Calculated properties

La2Pd4CdPb [P-3m1], (10-10) surface, 12.1 Å film; revPBE; mean density of states in a window of roughly ±0.2 eV centred on E_F: 0.576 states/eV per atom